First-principles data

Task: estimate the LDA result for a zinc-blende AlSb(110) slab (t_film = 17.6 Å).
Answer: surface energy 0.72 J/m²

Task: estimate the PBEsol result for a (010)-oriented surface of sinoite (Si₂N₂O) (t_film = 8.3 Å).
Answer: ionization potential 6.57 eV

Q: What does HSE06 give for a two-dimensional (2D) nanosheet of Bi₂Se₂Te?
A: The calculated band gap is 1.60 eV.

Task: estimate the MACE-MPA-0+D3(BJ) (machine-learned potential) result for a rock-salt AlN(001) slab (t_film = 16.2 Å).
Answer: surface energy 1.94 J/m²

Q: What does PBE give for a rock-salt LuS(001) slab (t_film = 21.2 Å) (remark: doubtful: the k-mesh, or the interpolation on it, may be too coarse)?
A: The density of states within about 0.2 eV of the Fermi level is 0.379 states/eV per atom.

Q: What does r²SCAN+D3(BJ) give for AlIn₂Ga₉Se₁₂ (P31m, trigonal) (remark: doubtful: it includes the strain energy of another functional's geometry)?
A: The formation energy is -0.68 eV per atom.

Task: estimate the PBE result for a neutral Cd vacancy in MgCdZnTe3 (P3m1) (24-atom cell, from the pure elements).
Answer: formation energy 2.56 eV

Task: estimate the PET-MAD-S 1.6 (machine-learned potential) result for HfTiSi₂ (P2₁/m, monoclinic).
Answer: formation energy -0.81 eV per atom

Q: What does optB88-vdW give for HfTiN2 (P-3m1)?
A: The density of states within about 0.4 eV of the Fermi level is 0.411 states/eV per atom.

Q: What does LDA give for a TaWN₂(112̄0) slab (P6̄m2, hexagonal) (t_film = 4.4 Å)?
A: The work function is 4.07 eV.

Q: What does PBE give for a Nb_Ti center in rock-salt TiN (1 out of 16) (remark: doubtful)?
A: The substitution energy is 1.48 eV.

Task: estimate the PBE result for a two-dimensional (2D) nanosheet of Bi₂Sb₄Se₂Te₇ (remark: doubtful).
Answer: ionization potential 5.21 eV

Q: What does MACE-MPA-0 (machine-learned potential) give for a Te_I center in InVP₂I₂ (P6̄m2, hexagonal) (1 out of 8) (remark: doubtful: it includes the strain energy of another functional's geometry)?
A: The substitution energy is 0.45 eV.

Q: What does MACE-MPA-0 (machine-learned potential) give for ThFe2CSi (Cmcm)?
A: The formation energy is -0.53 eV per atom.

Task: estimate the PBEsol result for a HfZrO₄(010) slab (P2₁/m, monoclinic) (t_film = 5.4 Å).
Answer: electron affinity 2.79 eV

Q: What does PBE give for AlYO₃ (P3m1, trigonal)?
A: The lattice constant a is 3.328 Å and the lattice constant c is 6.612 Å.

Task: estimate the LDA result for a film with its surfaces parallel to the (110) planes of CeHfN₂ (~7 Å thick ({100} of the parent cubic lattice)) (remark: doubtful).
Answer: density of states within about 0.2 eV of the Fermi level 0.747 states/eV per atom

Q: What does PBEsol give for an orthorhombic CrVO₄(110) slab (t_film = 9.2 Å)?
A: The surface energy is 1.43 J/m².

Task: estimate the SCAN result for a GaAl₄P₅(112̄0) slab (R3m, rhombohedral) (t_film = 7.8 Å).
Answer: electron affinity 4.29 eV

Q: What does PBE0+D3(BJ)-ATM give for a ScCdInO₄(112̄0) slab (R3m, rhombohedral) (t_film = 6.8 Å)?
A: The calculated smallest direct gap is 3.936 eV.

Q: What does PBE+D3 give for a neutral V_O center in NaSr₂O₆Cl (Fm3̄m, cubic) (40-atom cell, μ_i = μ_i(pure element)) (remark: doubtful: it includes the strain energy of another functional's geometry)?
A: The formation energy is 1.24 eV.

Task: estimate the SCAN result for a film with its surfaces parallel to the (110) planes of InAs (~13 Å thick, outermost As replaced by Sb).
Answer: electron affinity 4.29 eV

Task: estimate the r2SCAN result for a WMoN₂(112̄0) slab (P3m1, trigonal) (t_film = 4.3 Å).
Answer: work function 3.48 eV

Task: estimate the PET-OMat-S (machine-learned potential) result for La₂Pd₄Zn₃Ge₃ (P6/mmm, hexagonal).
Answer: bulk modulus 90 GPa

Q: What does LDA give for a CoNiSi₄(112̄0) slab (R3̄m, rhombohedral) (t_film = 7.6 Å) (remark: doubtful: it includes the strain energy of another functional's geometry)?
A: The surface energy is 1.94 J/m².

Task: estimate the PBEsol result for a KNi₂Se₂(100) slab (I4/mmm, tetragonal) (t_film = 3.9 Å).
Answer: mean distance to the nearest neighbour 2.442 Å, distance between the film's outermost nuclei 3.038 Å and shortest distance between two atoms 2.226 Å

Q: What does r2SCAN give for Sn₂PbTe₃ (C2/m, monoclinic)?
A: The volume is 33.2 Å³ per atom.

Task: estimate the PBEsol result for ZrGe₂SiO₈ (P2/m, monoclinic).
Answer: volume 9.8 Å³ per atom

Q: What does r2SCAN give for a Hg_Al center in AlInGa₂O₆ (R3, rhombohedral) (1 out of 4)?
A: The net spin moment of the cell is 1 μB and the largest spin moment on one atom is 0.189 μB.

Task: estimate the PBEsol result for MoGeSi (C2/m, monoclinic).
Answer: volume 14.1 Å³ per atom

Q: What does HSE06@PBE give for a two-dimensional (2D) nanosheet of CdZnBr₄ (C2/m, monoclinic) (2-layer slab)?
A: The calculated smallest direct gap is 4.235 eV.

Task: estimate the Stillinger-Weber (force field) result for Cd₅S₄Se (R3m, rhombohedral).
Answer: volume 25.4 Å³ per atom